DFT results

crystal; symmetry; functional; onset of direct absorption at 1 per μm [eV]; calculated onset above band gap [eV]; onset of direct absorption at 10 per μm [eV]; direct absorption at 589 nm [per μm]; efficiency of an ideal solar cell 0.5 μm thick by direct absorption [%]
BaMoO3(SeO3); P21/c; r²SCAN shifted to the HSE06 gap; 4.58; 0.15; 4.76; 0.00; 0.0
Fe2(HPO3)3; P63/m; r²SCAN+U shifted to the HSE06 gap; 4.21; 0.05; 4.26; 0.00; 0.0